Hf2WSi2 (P4/mbm) by r²SCAN => interband ε2 (0.5 eV) 62, interband ε2 (0.75 eV) 40, interband ε2 (1 eV) 32, interband ε2 (1.25 eV) 29, interband ε2 (1.5 eV) 30, interband ε2 (2 eV) 20
CaLaPdZn (#216) by r²SCAN => interband ε2 (0.5 eV) 71, interband ε2 (0.75 eV) 38, interband ε2 (1 eV) 18, interband ε2 (1.25 eV) 8.9, interband ε2 (1.5 eV) 6.9, interband ε2 (2 eV) 13
ScOsB₂ (#62) by r²SCAN => interband ε2 (3 eV) 14, interband ε2 (5 eV) 11
TiCoRhGe (F-43m) by r²SCAN => interband ε2 (0.5 eV) 0.03, interband ε2 (0.75 eV) 0.05, interband ε2 (1 eV) 15, interband ε2 (1.25 eV) 20, interband ε2 (1.5 eV) 16, interband ε2 (2 eV) 17
Au₅Sn₆ (#12) by r²SCAN => interband ε2 (3 eV) 9.5, interband ε2 (5 eV) 3.3
MnPdAuIn (F-43m) by r²SCAN => interband ε2 (3 eV) 11, interband ε2 (5 eV) 6.4
PdPt₂Zn₄ (#139) by r²SCAN => interband ε2 (0.5 eV) 152, interband ε2 (0.75 eV) 48, interband ε2 (1 eV) 30, interband ε2 (1.25 eV) 26, interband ε2 (1.5 eV) 14, interband ε2 (2 eV) 11
Y₄PtIn (#216) by r²SCAN => interband ε2 (0.5 eV) 57, interband ε2 (0.75 eV) 36, interband ε2 (1 eV) 29, interband ε2 (1.25 eV) 29, interband ε2 (1.5 eV) 23, interband ε2 (2 eV) 18
YSc₂ZrN₄ (#10) by r²SCAN => interband ε2 (3 eV) 4.3, interband ε2 (5 eV) 5.1
PdAu₂Te₆ (#162) by r2SCAN+rVV10 => interband ε2 (0.5 eV) 134, interband ε2 (0.75 eV) 63, interband ε2 (1 eV) 63, interband ε2 (1.25 eV) 50, interband ε2 (1.5 eV) 32, interband ε2 (2 eV) 13
LaTh3N4 (Cmmm) by r²SCAN => interband ε2 (3 eV) 1.9, interband ε2 (5 eV) 5.2
La₄MgZn₂Ga (#166) by r²SCAN => interband ε2 (3 eV) 11, interband ε2 (5 eV) 4.8
MgRhSi₃ (#44) by r²SCAN => interband ε2 (0.5 eV) 58, interband ε2 (0.75 eV) 44, interband ε2 (1 eV) 34, interband ε2 (1.25 eV) 30, interband ε2 (1.5 eV) 22, interband ε2 (2 eV) 26
Ca₂Pt₃Ga₅ (#72) by r²SCAN => interband ε2 (0.5 eV) 75, interband ε2 (0.75 eV) 42, interband ε2 (1 eV) 38, interband ε2 (1.25 eV) 32, interband ε2 (1.5 eV) 24, interband ε2 (2 eV) 15
Sr5CaMg6 (Immm) by r²SCAN => interband ε2 (0.5 eV) 47, interband ε2 (0.75 eV) 17, interband ε2 (1 eV) 12, interband ε2 (1.25 eV) 8.5, interband ε2 (1.5 eV) 8.3, interband ε2 (2 eV) 12
Zr₃Tc₂Au (#123) by r²SCAN => interband ε2 (3 eV) 24, interband ε2 (5 eV) 12
CaMgAg2 (R-3m) by r²SCAN => interband ε2 (3 eV) 3.0, interband ε2 (5 eV) 3.4
TiTa5Nb2 (I4/mmm) by r²SCAN => interband ε2 (3 eV) 17, interband ε2 (5 eV) 18
LaRh3B (Pm-3m) by r²SCAN => interband ε2 (0.5 eV) 16, interband ε2 (0.75 eV) 14, interband ε2 (1 eV) 9.9, interband ε2 (1.25 eV) 13, interband ε2 (1.5 eV) 16, interband ε2 (2 eV) 28
Zn₂Ga₃Al (#11) by r²SCAN => interband ε2 (3 eV) 16, interband ε2 (5 eV) 3.0
Y₃Cu₄Ge₂ (#189) by r²SCAN => interband ε2 (3 eV) 13, interband ε2 (5 eV) 7.3
Mg3Ir4Al7 (C2/m) by r²SCAN => interband ε2 (0.5 eV) 71, interband ε2 (0.75 eV) 50, interband ε2 (1 eV) 29, interband ε2 (1.25 eV) 18, interband ε2 (1.5 eV) 17, interband ε2 (2 eV) 10
Sr₂SbO₂Se₂ (#12) by r²SCAN => interband ε2 (0.5 eV) 0.00, interband ε2 (0.75 eV) 0.00, interband ε2 (1 eV) 0.00, interband ε2 (1.25 eV) 0.00, interband ε2 (1.5 eV) 0.00, interband ε2 (2 eV) 2.2
Ni₆AlGe (#123) by r²SCAN => interband ε2 (3 eV) 8.8, interband ε2 (5 eV) 8.4